First-principles data

compound, symmetry, method, mean interband ε2 from 800 to 2500 nm
Au2Pd5Sc, Pbam, DFT-r2SCAN, 46
As4La2NiPd3, P-4m2, DFT-r2SCAN, 33
La3Rh2Ir, C2/m, DFT-r2SCAN, 23
Ga5Rh2Sc5, Immm, DFT-r2SCAN, 30
Sc2Ga3Si2, C2/m, DFT-r2SCAN, 40
Ag2S4SbSn, Pmn2_1, r²SCAN+rVV10, 12
Fe2Si2Tb, I4/mmm, DFT-r2SCAN, 27
AgAu3In, P2_1/m, DFT-r2SCAN, 48
Sc7Rh2Te2, Imm2, DFT-r2SCAN, 32
Mg2Si2Sr, P2_1/m, DFT-r2SCAN, 10
Ni2Rh5Ru, I4/mmm, DFT-r2SCAN, 78
NbNiZn, P-62m, DFT-r2SCAN, 37
Ba3Al2Sn3, Cmcm, DFT-r2SCAN, 16
CHf2S, R3m, DFT-r2SCAN, 30
Ga2MgY2, P4/mbm, DFT-r2SCAN, 33
Ta3RuRh2, P4/mmm, DFT-r2SCAN, 31